DFT results

| Compound | Symmetry | System | Method | Minimum MLIP antisite pair formation energy (cells relaxed with the MLIP, not with DFT) [eV] | ΔE of the lowest-energy other atomic arrangement vs. the reference crystal by machine-learning force field (minimal cells, or any cell if clearly more stable than the reference, MLFF-relaxed and not DFT-relaxed) [meV per atom] |
|---|---|---|---|---|---|
| Zr2Hf2O | P4/mmm, No. 123 | pair: Hf Zr | a learned potential | 0.02 | 14 |
| AlCo2Si | Fm-3m, No. 225 | pair: Al Si | a learned potential | 0.04 | -3 |
| half-Heusler BiIrHf | F-43m, No. 216 | pair: Bi Hf | a learned potential | 2.72 | 143 |